Formula, Space group, Case, Method, CBM depth below vacuum [eV]
In2Ga4As3Sb3, No. 157, "(10-10)-oriented surface, 6.4 Å thick layer", HISS+SOC, 4.25
NaAlSe2, I4/mcm, "(100) surface, 11.3 Å film", HISS, 3.32
CaZn2P2, No. 164, "(10-11)-oriented surface, 9.2 Å thick layer", DFT (PBEsol), 3.88
cubic calcium zirconium hexafluoride, No. 225, "(0 0 1)-oriented surface, 8.5 Å thick layer", DFT (PBEsol), 2.90
Cd5S3SeTe, Imm2, "(010) surface, 4.3 Å film", DFT (PBEsol), 3.75
Cd4HgSeTe4, Imm2, "(010) surface, 11.4 Å film", HSE06 hybrid DFT, 4.19
Ca4PbTe5, No. 139, "(1 0 0)-oriented surface, 9.0 Å thick layer", r2SCAN+rVV10, 3.16
LiCaGaF6, No. 149, "(11-20)-oriented surface, 5.1 Å thick layer", DFT (PBEsol), 3.06